{"formula": "monoclinic Ge4P2BrI", "sg": "Cm", "xc": "DFT-PBEsol", "average distance from the P site to its 6 nearest neighbors [Å]": 2.664}
{"formula": "BiP6", "sg": "C2/m", "xc": "DFT-PBEsol", "average distance from the P site to its 6 nearest neighbors [Å]": 2.603}
{"formula": "monoclinic Ca4PNbS8", "sg": "C2/m", "xc": "DFT-PBE", "average distance from the P site to its 6 nearest neighbors [Å]": 2.424}
{"formula": "monoclinic Hf4Zr2CP5", "sg": "Cm", "xc": "DFT-r2SCAN", "average distance from the P site to its 6 nearest neighbors [Å]": 2.626}
{"formula": "monoclinic Y4PO4Cl", "sg": "P2/m", "xc": "DFT-PBE", "average distance from the P site to its 6 nearest neighbors [Å]": 2.873}